| Crystal | Symmetry | System | Functional | Density of states within about 0.2 eV of the Fermi level [states/eV per atom] |
|---|---|---|---|---|
| monoclinic Zr2Au4Mg3 | No. 12 | on the lattice of Zr2Au4Zn3 | r2SCAN+SOC | 0.508 |